Calculated properties

Cu3TiTe2Se2 [Cmm2] by DFT (r2SCAN) -> imaginary part of the interband dielectric function at 0.5 eV 7.9, imaginary part of the interband dielectric function at 0.75 eV 4.6, imaginary part of the interband dielectric function at 1 eV 3.4, imaginary part of the interband dielectric function at 1.25 eV 3.0, imaginary part of the interband dielectric function at 1.5 eV 2.3, imaginary part of the interband dielectric function at 2 eV 1.8
monoclinic Am2C3N6 [C2/m, No. 12] by DFT (r2SCAN) -> mean Bader charge on americium atoms 2.09 e, mean Bader charge on carbon atoms 1.77 e, mean Bader charge on nitrogen atoms -1.58 e